Calculated properties

When GaN containing beryllium as an impurity is calculated with HSE06 multiphonon capture (equal parabolas, linear coupling) plus radiative capture, the log10 of the hole capture coefficient is -4.23 cm³/s.
We ran PBE on La3ThN4 (space group Pm-3m, no. 221) and found that its volume is 18 Å³/atom.
When SnClF3 (space group I4mm, no. 107) is calculated with r²SCAN+rVV10, the density is 3.74 g/cm³ and the cohesive energy is 3.77 eV/atom.
We ran PBEsol on the Pt/Ge(110) interface with an interlayer of 3 atomic layers of ZnS and found that its log10 of the density of mid-gap states is 13.23 per eV and cm² and its work of separation is 1.24 J/m².
We ran r2SCAN on SrUN2 (space group R-3m, no. 166) and found that its energy of formation is -1.4 eV/atom.
When the (010) surface plane of Mg5Cu3Sb5 (space group Imm2, no. 44) is calculated with r2SCAN, the surface energy is 0.7 J/m2.
When GdIr2P (space group P6222) is calculated with r2SCAN (remark: the magnetic order is undecided), the largest atomic moment is 7.05 μB, the magnetisation is 1.14 T, the size of the spin polarisation at Fermi level is 15 % and the lead of parallel spins over the best other order is 2 meV per magnetic atom.
When Heusler Co2ZrSn (space group Fm-3m, no. 225) is calculated with PBE, the net moment is 0.5 μB/atom. When it is measured, the saturation moment per atom is 0.378 μB (at 4.2 or 5 K).